Calculated properties

- SrPtF6 in Fm-3m, #225, (001) biaxial strain, ε = +4.5%: SevenNet-0 (machine-learned potential) strain energy E_s 28.04 meV/atom, mean in-plane normal stress in the tension-positive convention 3.579 GPa